{"compound": "tetragonal Ru2TaSn", "space_group": "I4/mmm, No. 139", "method": "r²SCAN", "magnitude of CQ(Ta) [MHz]": 215, "highest Ta NQR frequency [MHz]": 46.0, "main component Vzz of the EFG tensor at Sn [×10²¹ V/m²]": 1.63, "asymmetry parameter η of the Sn EFG tensor": 0.00}
{"compound": "BaSrSn2Sb", "space_group": "Imm2", "method": "r²SCAN+rVV10", "magnitude of CQ(Sr) [MHz]": 33.5, "highest Sr NQR frequency [MHz]": 5.53, "main component Vzz of the EFG tensor at Sb [×10²¹ V/m²]": 34.0, "asymmetry parameter η of the Sb EFG tensor": 0.44, "magnitude of CQ(Sb) [MHz]": 447, "highest Sb NQR frequency [MHz]": 129}
{"compound": "tetragonal LaPdCuAl2", "space_group": "P4/nmm, No. 129", "method": "r²SCAN", "magnitude of CQ(Pd) [MHz]": 14.1, "highest Pd NQR frequency [MHz]": 4.23, "main component Vzz of the EFG tensor at Cu [×10²¹ V/m²]": 0.76, "asymmetry parameter η of the Cu EFG tensor": 0.00, "magnitude of CQ(Cu) [MHz]": 4.05, "highest Cu NQR frequency [MHz]": 2.03}
{"compound": "tetragonal CsK2PdF5", "space_group": "P4/mbm, No. 127", "method": "r²SCAN", "magnitude of CQ(K) [MHz]": 2.98, "highest K NQR frequency [MHz]": 1.61}
{"compound": "BaNiSn3", "space_group": "I4mm", "method": "r²SCAN", "magnitude of CQ(Ni) [MHz]": 7.52, "highest Ni NQR frequency [MHz]": 3.76}
{"compound": "monoclinic CsBePaSe4", "space_group": "P21/m, No. 11", "method": "r²SCAN+rVV10", "magnitude of CQ(Be) [MHz]": 0.162, "highest Be NQR frequency [MHz]": 0.088, "main component Vzz of the EFG tensor at Pa [×10²¹ V/m²]": -36.9, "asymmetry parameter η of the Pa EFG tensor": 0.98}
{"compound": "tetragonal Zr4TiCu", "space_group": "P4/mmm, No. 123", "method": "r²SCAN", "magnitude of CQ(Cu) [MHz]": 16.6, "highest Cu NQR frequency [MHz]": 8.32}
{"compound": "triclinic CaNi2O4", "space_group": "P-1, No. 2", "method": "r²SCAN+U", "magnitude of CQ(Ni) [MHz]": 10.1, "highest Ni NQR frequency [MHz]": 5.52}
{"compound": "orthorhombic MnPd3Zn", "space_group": "Cmcm, No. 63", "method": "r²SCAN", "magnitude of CQ(Zn) [MHz]": 3.27, "highest Zn NQR frequency [MHz]": 0.968}
{"compound": "monoclinic CaAu8Ga2", "space_group": "C2/m, No. 12", "method": "r²SCAN", "magnitude of CQ(Ga) [MHz]": 20.4, "highest Ga NQR frequency [MHz]": 10.6}
{"compound": "rhombohedral Mg2Ni3Ge", "space_group": "R-3m, No. 166", "method": "r²SCAN", "magnitude of CQ(Ni) [MHz]": 13.4, "highest Ni NQR frequency [MHz]": 7.67, "main component Vzz of the EFG tensor at Ge [×10²¹ V/m²]": -9.52, "asymmetry parameter η of the Ge EFG tensor": 0.00, "magnitude of CQ(Ge) [MHz]": 45.1, "highest Ge NQR frequency [MHz]": 7.52}
{"compound": "monoclinic Mg2Cu2Ge", "space_group": "C2/c, No. 15", "method": "r²SCAN", "magnitude of CQ(Cu) [MHz]": 18.0, "highest Cu NQR frequency [MHz]": 9.21, "main component Vzz of the EFG tensor at Ge [×10²¹ V/m²]": -4.26, "asymmetry parameter η of the Ge EFG tensor": 0.14, "magnitude of CQ(Ge) [MHz]": 20.2, "highest Ge NQR frequency [MHz]": 3.36}
{"compound": "orthorhombic PdCu2Zn2", "space_group": "Immm, No. 71", "method": "r²SCAN", "magnitude of CQ(Cu) [MHz]": 4.28, "highest Cu NQR frequency [MHz]": 2.15, "main component Vzz of the EFG tensor at Zn [×10²¹ V/m²]": 4.05, "asymmetry parameter η of the Zn EFG tensor": 0.00, "magnitude of CQ(Zn) [MHz]": 12.0, "highest Zn NQR frequency [MHz]": 3.59}
{"compound": "Chevrel-phase LaMo6Se8", "method": "r²SCAN", "magnitude of CQ(Mo) [MHz]": 1.71, "highest Mo NQR frequency [MHz]": 0.490}
{"compound": "trigonal EuMg2Sb2", "space_group": "P-3m1, No. 164", "method": "r²SCAN+rVV10", "magnitude of CQ(Mg) [MHz]": 0.200, "highest Mg NQR frequency [MHz]": 0.060, "main component Vzz of the EFG tensor at Sb [×10²¹ V/m²]": 0.23, "asymmetry parameter η of the Sb EFG tensor": 0.00, "magnitude of CQ(Sb) [MHz]": 3.00, "highest Sb NQR frequency [MHz]": 0.901}
{"compound": "hexagonal Zr3Ni2PdAl3", "space_group": "P-62m, No. 189", "method": "r²SCAN", "magnitude of CQ(Ni) [MHz]": 20.6, "highest Ni NQR frequency [MHz]": 10.3, "main component Vzz of the EFG tensor at Pd [×10²¹ V/m²]": 6.99, "asymmetry parameter η of the Pd EFG tensor": 0.00, "magnitude of CQ(Pd) [MHz]": 111, "highest Pd NQR frequency [MHz]": 33.4}
{"compound": "hexagonal KZn(CO3)F", "space_group": "P-6c2, No. 188", "method": "r²SCAN", "magnitude of CQ(O) [MHz]": 7.72, "highest O NQR frequency [MHz]": 2.20, "main component Vzz of the EFG tensor at F [×10²¹ V/m²]": 8.44, "asymmetry parameter η of the F EFG tensor": 0.00}
{"compound": "tetragonal CsTaCl2F4", "space_group": "P42/mcm, No. 132", "method": "r²SCAN", "magnitude of CQ(Ta) [MHz]": 2893, "highest Ta NQR frequency [MHz]": 620, "main component Vzz of the EFG tensor at Cl [×10²¹ V/m²]": 9.12, "asymmetry parameter η of the Cl EFG tensor": 0.21, "magnitude of CQ(Cl) [MHz]": 18.0, "highest Cl NQR frequency [MHz]": 9.07}
{"compound": "CePdZn", "space_group": "Pnma", "method": "r²SCAN", "magnitude of CQ(Zn) [MHz]": 7.23, "highest Zn NQR frequency [MHz]": 2.04}
{"compound": "NdCoGa", "space_group": "Pnma", "method": "r²SCAN", "magnitude of CQ(Ga) [MHz]": 17.5, "highest Ga NQR frequency [MHz]": 9.86}
{"compound": "tetragonal Zr2NiPdAg2In2", "space_group": "P-4m2, No. 115", "method": "r²SCAN", "magnitude of CQ(Ni) [MHz]": 0.296, "highest Ni NQR frequency [MHz]": 0.148, "main component Vzz of the EFG tensor at Pd [×10²¹ V/m²]": -0.13, "asymmetry parameter η of the Pd EFG tensor": 0.00, "magnitude of CQ(Pd) [MHz]": 2.15, "highest Pd NQR frequency [MHz]": 0.644}
{"compound": "monoclinic CsTlGeOS2", "space_group": "C2/m, No. 12", "method": "r²SCAN+rVV10", "magnitude of CQ(O) [MHz]": 5.57, "highest O NQR frequency [MHz]": 1.48}
{"compound": "tetragonal CaSc3Ru2", "space_group": "P4/mmm, No. 123", "method": "r²SCAN", "magnitude of CQ(Ru) [MHz]": 35.0, "highest Ru NQR frequency [MHz]": 10.5}
{"compound": "trigonal ScMgAu2Zn2", "space_group": "P-3m1, No. 164", "method": "r²SCAN", "magnitude of CQ(Mg) [MHz]": 3.72, "highest Mg NQR frequency [MHz]": 1.11, "main component Vzz of the EFG tensor at Zn [×10²¹ V/m²]": 8.53, "asymmetry parameter η of the Zn EFG tensor": 0.00, "magnitude of CQ(Zn) [MHz]": 25.2, "highest Zn NQR frequency [MHz]": 7.55}
{"compound": "monoclinic Er4Ni2InGe4", "space_group": "C2/m, No. 12", "method": "r²SCAN", "magnitude of CQ(In) [MHz]": 141, "highest In NQR frequency [MHz]": 23.1}
{"compound": "tetragonal GdCo4B4", "space_group": "P42/nmc, No. 137", "method": "r²SCAN", "magnitude of CQ(Co) [MHz]": 24.4, "highest Co NQR frequency [MHz]": 5.20, "main component Vzz of the EFG tensor at B [×10²¹ V/m²]": -0.48, "asymmetry parameter η of the B EFG tensor": 0.36, "magnitude of CQ(B) [MHz]": 0.468, "highest B NQR frequency [MHz]": 0.239}
{"compound": "monoclinic ZnInTiF6", "space_group": "C2/c, No. 15", "method": "r²SCAN+U", "magnitude of CQ(In) [MHz]": 35.5, "highest In NQR frequency [MHz]": 5.85, "main component Vzz of the EFG tensor at Ti [×10²¹ V/m²]": 7.85, "asymmetry parameter η of the Ti EFG tensor": 0.70, "magnitude of CQ(Ti) [MHz]": 46.9, "highest Ti NQR frequency [MHz]": 9.52}
{"compound": "trigonal RaNiIO6", "space_group": "P312, No. 149", "method": "r²SCAN", "magnitude of CQ(O) [MHz]": 8.54, "highest O NQR frequency [MHz]": 2.51}
{"compound": "trigonal KMgNiAtO6", "space_group": "P312, No. 149", "method": "r²SCAN+U", "magnitude of CQ(Mg) [MHz]": 5.27, "highest Mg NQR frequency [MHz]": 1.58, "main component Vzz of the EFG tensor at Ni [×10²¹ V/m²]": -0.103, "asymmetry parameter η of the Ni EFG tensor": 0.17, "magnitude of CQ(Ni) [MHz]": 0.405, "highest Ni NQR frequency [MHz]": 0.204}
{"compound": "Cu2VO3(PO4)", "space_group": "Cm", "method": "r²SCAN+U", "magnitude of CQ(V) [MHz]": 5.94, "highest V NQR frequency [MHz]": 1.24, "main component Vzz of the EFG tensor at P [×10²¹ V/m²]": 4.12, "asymmetry parameter η of the P EFG tensor": 0.50}
{"compound": "orthorhombic LaTa4Ge2", "space_group": "Cmmm, No. 65", "method": "r²SCAN", "magnitude of CQ(Ge) [MHz]": 41.1, "highest Ge NQR frequency [MHz]": 6.83}
{"compound": "orthorhombic GdPdSn", "space_group": "Pnma, No. 62", "method": "r²SCAN", "magnitude of CQ(Pd) [MHz]": 73.7, "highest Pd NQR frequency [MHz]": 21.5, "main component Vzz of the EFG tensor at Sn [×10²¹ V/m²]": 11.0, "asymmetry parameter η of the Sn EFG tensor": 0.02}